Task: estimate the HSE06 on r2SCAN geometries result for an O atom (bonded to 3 Ga; 3.80 Å from the defect) at an O vacancy holding two H (charge +2; as one H on metal and a hydroxyl; the missing O was bonded to 1 In, 1 Ga and 1 Zn; nearest metals Ga at 2.0 Å, In at 2.2 Å, Zn at 2.2 Å, Ga at 3.2 Å and Ga at 3.8 Å) in non-crystalline In–Ga–Zn oxide with [In]:[Ga]:[Zn] = 1:4:1 (remark: such values missed their lab check; a learned potential made the glass).
Answer: ¹⁷O quadrupole coupling constant (C_Q) 5.37 MHz

Q: What does LAK on r2SCAN geometries give for an O atom (bonded to 3 In and 1 Ga; 2.75 Å from the defect) at an O vacancy holding one H (charge -1; as H on metal; the missing O was bonded to 1 In and 2 Ga; nearest metals In at 1.5 Å, Ga at 2.1 Å, Ga at 2.1 Å, In at 3.2 Å and Ga at 3.4 Å) in amorphous In-Ga oxide (In:Ga = 2:1) (remark: such values missed their lab check; a learned potential made the glass; the structure isn't a minimum in HSE06; it may ionize in a larger cell; metals trap two of the electrons, and in HSE06 such forms are almost never as stable as charge +1)?
A: The ¹⁷O quadrupole coupling constant (C_Q) is 4.76 MHz.